Simulation summary

amorphous SiO$_2$ with 4.1 OH/nm², reaction O-H* + Ru(EtCp)2 → O-Ru(EtCp)* + EtCpH (Ru(EtCp)2 = bis(ethylcyclopentadienyl)ruthenium) at a full inhibitor layer of tris(dimethylamino)(methyl)silane (bound by SiMe(NMe2)3 + H* → SiC5H15N2* + C2H7N; 1.4 per nm²), 1.45 nm² periodic slab, gas held at 10 Pa by transition-state theory on r2SCAN+rVV10 (remark: not checked against measurements; one patch of a glass that a learned potential made; the slab has a lower form; with estimated vibrations) -> decadic logarithm of the rate constant for release of the gaseous product from the surface in s⁻¹ at 250 °C 5.4, log10 of the reactive sticking probability at 250 °C -23.2
bare CoSi$_2$(111) slab with a Si-Co-Si top trilayer, reaction Hf(NMe2)4 → C8H23HfN4* + H* (by C-H scission; Hf(NMe2)4 = tetrakis(dimethylamido)hafnium) at a full inhibitor layer of butanethiol (bound by BuSH → C4H9S* + H*; 3.6 per nm²), less one molecule per cell,, 1.10 nm² periodic slab, gas held at 10 Pa by transition-state theory on r2SCAN+rVV10 (remark: not checked against measurements; with estimated vibrations) -> Arrhenius activation energy referenced to the adsorbed state at 250 °C 1.10 eV, base-10 logarithm of the Arrhenius A factor for reaction from the adsorbed precursor state in s⁻¹ at 250 °C 6.5, log10 k$_{fwd}$ (k$_{fwd}$ in s⁻¹, adsorbed reactant) at 250 °C -4.1, log10 of the reactive sticking probability at 250 °C -14.0
(110)-oriented silicon terminated with one hydrogen per topmost surface atom, HfCl4 adsorbed, surface cell area 1.25 nm² by transition-state theory on ωB97M-V//r2SCAN+rVV10 (remark: not checked against measurements) -> log10 k$_{des}$ (k$_{des}$ in s⁻¹) for desorption of the intact molecule at 150 °C 12.0, log10 k$_{des}$ (k$_{des}$ in s⁻¹) for desorption of the intact molecule at 250 °C 12.8
bare W(110), reaction MoO2Cl2 → MoO2Cl* + Cl* at a full inhibitor layer of ethanol (bound by EtOH → C2H5O* + ½ H2; 6.7 per nm²), 1.48 nm² cell, gas at 10 Pa by transition-state theory on r2SCAN+rVV10 (remark: not checked against measurements; from a constrained structure, not a true saddle; the adsorbed precursor is ionized, so this holds only at about one per cell; the inhibitors move aside, over an unknown barrier; the top may be a constrained point on the way into the layer; with estimated vibrations) -> base-10 logarithm of the Arrhenius A factor for reaction from the adsorbed precursor state in s⁻¹ at 400 °C 12.2
amorphous Ta2O5 with 4.7 OH per nm², reaction Ru(PhEt)(Et-chd) → RuC8H12* + C8H10* (and then C8H10 leaves to the gas; Ru(PhEt)(Et-chd) = (1-ethyl-1,4-cyclohexadiene)(ethylbenzene)ruthenium), 1.27 nm² cell by r2SCAN+rVV10 (remark: this method missed its lab check on barriers; a lower path may exist; crowded by its periodic images; one patch of a glass that a learned potential made; the saddle may be that of another motion; the slab has a lower form) -> transition-state energy relative to the adsorbed state 1.76 eV, apparent activation energy relative to the separated reactants 0.28 eV
amorphous HfO$_2$ with 6.7 OH/nm², reaction O-H* + Ge2H6 → O-GeH3* + GeH4, surface cell area 1.19 nm² by ωB97M-V//r2SCAN+rVV10 (remark: r2SCAN+rVV10 missed its lab check on barriers; a higher saddle may lie on the way; an approximate top, which may be no true saddle; one patch of a glass that a learned potential made) -> transition-state energy relative to the adsorbed state 1.10 eV, apparent activation energy relative to the separated reactants 0.41 eV
clean TiN(100), reaction Si2Cl6 → SiCl3* + SiCl3* at a full inhibitor layer of butanethiol (bound by BuSH → C4H9S* + ½ H2; 5.6 per nm²), less one molecule per cell,, surface cell area 1.78 nm² by r2SCAN+rVV10 (remark: not checked against measurements; from a constrained structure, not a true saddle; the reference layer relaxed to a lower form) -> apparent activation energy relative to the separated reactants 3.06 eV, transition-state energy relative to the adsorbed state 3.49 eV, ΔE$_{TS}$, inhibited minus uninhibited surface, each at its best site 5.54 eV
bare Mo(110), reaction [C4H9S]* + MoO2(acac)2 → acac* + [C4H9S]MoO2(acac) (MoO2(acac)2 = bis(acetylacetonato)dioxomolybdenum) at a full inhibitor layer of butanethiol (bound by BuSH → C4H9S* + ½ H2; 5.9 per nm²), less one molecule per cell,, 1.54 nm² cell, gas at 10 Pa by transition-state theory on r2SCAN+rVV10 (remark: not checked against measurements; from a constrained structure, not a true saddle; the separated products may be too high; the top may be a constrained point on the way into the layer; with estimated vibrations) -> log10 of net reaction events per site per second at 150 °C, disregarding competing reactions -29.1, log10 of net reaction events per site per second at 250 °C, disregarding competing reactions -24.1, log10 of net reaction events per site per second at 350 °C, disregarding competing reactions -20.6
clean Cu(111), reaction Al(iBu)3 → C12H26Al* + H* (by C-H scission; Al(iBu)3 = triisobutylaluminium) at a full inhibitor layer of aniline (bound by aniline → C6H6N* + ½ H2; 5.4 per nm²), less one molecule per cell,, surface cell area 1.48 nm² by r2SCAN+rVV10 -> TS bond length of the reacting C–H pair 1.83 Å, TS bond length of the reacting H–Cu pair 3.01 Å, TS bond length of the reacting C–Cu pair 4.12 Å
clean Ru(0001), reaction Ru(acac)3 → C15H20O6Ru* + H* (by C-H scission; Ru(acac)3 = tris(acetylacetonato)ruthenium), surface cell area 1.57 nm² by rev-vdW-DF2//r2SCAN+rVV10 (remark: not checked against measurements) -> energy of the adsorbed products relative to the separated reactants, with surface annealing -3.70 eV
OH-terminated disordered RuO$_2$ layer on Ru(0001) at 3.8 OH/nm², modelling native ruthenium oxide, bis(ethylcyclopentadienyl)ruthenium adsorbed on a full inhibitor layer of bis(dimethylamino)dimethylsilane (bound by SiMe2(NMe2)2 + H* → SiC4H12N* + C2H7N; 1.9 per nm²), less one molecule per cell,, 1.57 nm² periodic slab, gas held at 10 Pa by transition-state theory on optB88-vdW//r2SCAN+rVV10 (remark: not checked against measurements; its electronic state is in doubt; one patch of a glass that a learned potential made; with estimated vibrations) -> log10 of the equilibrium fractional coverage by the intact molecule at 250 °C, ignoring reactions -3.8
Si0.5Ge0.5(100)-(2×1), with one H on each dimer atom, reaction Si3H8 → SiH(SiH3)2* + H* (opening one of the surface's Si-Ge bonds), 1.22 nm² cell by rev-vdW-DF2//r2SCAN+rVV10 (remark: not checked against measurements; one random arrangement of the alloy) -> E(adsorbed products) − E(separated reactants) -0.43 eV
amorphous Al$_2$O$_3$ with 7.2 OH/nm², reaction O-H* + MoO2Cl2 → O-MoO2Cl* + HCl at a full inhibitor layer of (dimethylamino)dimethyl(octyl)silane (bound by SiMe2(nOct)(NMe2) + H* → SiC10H23* + C2H7N; 2.7 per nm²), 1.11 nm² periodic slab, gas held at 10 Pa by transition-state theory on r2SCAN+rVV10 (remark: not checked against measurements; an unconfirmed saddle; one patch of a glass that a learned potential made; the slab has a lower form; with estimated vibrations) -> log10 of net reaction events per site per second at 250 °C, disregarding competing reactions -8.2, log10 of net reaction events per site per second at 400 °C, disregarding competing reactions -6.8, log10 of net reaction events per site per second at 550 °C, disregarding competing reactions -5.8
amorphous Si3N4 with 4.3 NH2 and 4.3 NH per nm², bis(ethylcyclopentadienyl)ruthenium adsorbed on a full inhibitor layer of phenol (bound by phenol → C6H5O* + H*; 1.7 per nm²), less one molecule per cell,, 1.16 nm² cell by rev-vdW-DF2//r2SCAN+rVV10 (remark: not checked against measurements; one patch of a glass that a learned potential made; the slab has a lower form) -> adsorption energy for molecular (undissociated) adsorption, negative if favorable -1.11 eV
amorphous InGaZnO4 with 6.9 OH per nm², carrying the product of O-H* + MoOCl4 → O-MoOCl3* + HCl, H2 adsorbed, 1.16 nm² cell by rev-vdW-DF2//r2SCAN+rVV10 (remark: not checked against measurements; one patch of a glass that a learned potential made; the precursor's own reaction is doubtful; the reference surface relaxed to a lower form; the slab has a lower form) -> adsorption energy for molecular (undissociated) adsorption, negative if favorable -0.11 eV
amorphous WO3 with 4.1 OH per nm² (a model of tungsten's native oxide), carrying the product of O-H* + Mo(cht)(CO)3 → O-Mo(CO)3(cht·H)*, reaction Mo(CO)3(cht·H)* + H2 → MoH(CO)3* + cht·H2, surface cell area 1.46 nm² by rev-vdW-DF2//r2SCAN+rVV10 (remark: not checked against measurements; one patch of a glass that a learned potential made; other bonds change too; the precursor's own reaction is doubtful) -> E(adsorbed products) − E(separated reactants) -0.20 eV, energy of the separated products relative to the separated reactants 0.68 eV, reaction energy for desorption of the gaseous product 0.88 eV